A surface O atom (bonded to H and 2 Zr; donating an H bond to O; level with the adsorbate-free surface's top heavy atom) beside reacted tBuOH (split into C4H9O (on Zr) and H (on O)) on clean (-111)-oriented monoclinic ZrO<sub>2</sub> surface (areal coverage of 0.75 per square nanometer) was studied in r²SCAN+rVV10 (remark: other products may be lower), where its bond length O-H equals 1.00 Å, its shortest bond length O-Zr equals 2.13 Å, its longest bond length O-Zr equals 2.22 Å and its hydrogen-bond length from H to its acceptor (donated to O) equals 1.64 Å.
Within r²SCAN+rVV10, a surface O atom (bonded to H and Si, and to Co of the adsorbate; donating an H bond to O; 0.1 Å below the adsorbate-free surface's top heavy atom) beside the adsorbed product of the step O-Co(C5H5)* + H2S → O-Co(SH)* + CpH (earlier: CoCp2 binds at O-H and loses Cp as CpH) on α-cristobalite SiO<sub>2</sub>(101) slab with single (Q3) silanols at a coverage of 4.9 nm⁻² (areal coverage of 0.61 per square nanometer) (remark: the product may have lower forms) is found to have a bond length O-H of 0.97 Å, a bond length O-Si of 1.66 Å, a bond length O-Co (to the adsorbate) of 2.08 Å and a hydrogen-bond length from H to its acceptor (donated to O) of 2.20 Å.
Within r²SCAN+rVV10, an O atom (bonded to H, and to Ti of the surface) of intact adsorbed OH on TiN(111), with a full layer of NH in the places of the next N (coverage 1.08 per nm²) (remark: an idealized termination; a bond of the surface opens) is found to have a bond length O-H of 0.96 Å, a bond length O-Ti (to the surface) of 1.82 Å and a height above the adsorbate-free surface's top heavy atom of 2.5 Å.